Simulation summary

Au2 Ca8 Zn1 (Cm) by r2SCAN → gold 5d occupation number per atom 9.8, gold 5d band centre (filled states only, Fermi level at zero) -4.90 eV, zinc 3d occupation number per atom 10, zinc 3d band centre (filled states only, Fermi level at zero) -7.09 eV